Simulation summary

monoclinic ZrO₂, Nb-H pair (Nb_Zr–Hᵢ), charge +1, spin 1/2, about C1 symmetry, nucleus: Zr with 7 O at 2.05 to 2.28 Å, 3.43 Å from the atom with the most spin by r2SCAN on HSE06 geometries (remark: hardly checked against measurements for such a metal; the isotropic part lacks core polarization; in a test radical the isotropic part was over 25% off the all-electron value) -> ⁹¹Zr anisotropic hyperfine coupling constant b (A∥ = a + 2b) -0.31 MHz